Computed values

aqueous half-reaction [GeCl2(OH)2(H2O)] + 2 H⁺ + 2 e⁻ ⇌ [GeCl2(H2O)] + 2 H2O by ωB97M-V/SMD//B3LYP-D4 with 12 explicit outer waters (remark: the method's mean absolute error on like measurements is 0.19 V) → standard reduction potential vs SHE -0.08 V
aqueous half-reaction [GeF2(OH)2(H2O)2] + 2 H⁺ + 2 e⁻ ⇌ [GeF2(H2O)] + 3 H2O by PBE0-D3(BJ)/SMD//B3LYP-D4 with 12 explicit outer waters (remark: the method's mean absolute error on like measurements is 0.19 V) → standard reduction potential vs SHE -0.05 V